Computed values

r2SCAN+rVV10 run on chalcopyrite LiInTe2 finished: shear modulus = 12 GPa, Young's modulus = 30 GPa
r2SCAN+rVV10 run on orthorhombic Bi1 Na1 O6 Tc2 (Pmn21) finished: shear modulus = 78 GPa, Young's modulus = 205 GPa
r2SCAN+U run on monoclinic Mo2 O7 Si2 (P21/c) finished: shear modulus = 72 GPa, Young's modulus = 186 GPa
r2SCAN run on cubic Al2 C1 Cr3 (P4132) finished: shear modulus = 101 GPa, Young's modulus = 240 GPa
r2SCAN+rVV10 run on orthorhombic Bi1 Li1 Mg3 Te2 (Pmn21) finished: shear modulus = 16 GPa, Young's modulus = 43 GPa
r2SCAN run on tetragonal Mn2B (I4/mcm) finished: shear modulus = 175 GPa, Young's modulus = 413 GPa
r2SCAN run on cubic As8 Ga6 Ge1 Mg1 (F-43m) finished: shear modulus = 39 GPa, Young's modulus = 97 GPa
r2SCAN run on hexagonal Nb3 S6 Ti1 (P6322) finished: shear modulus = 71 GPa, Young's modulus = 170 GPa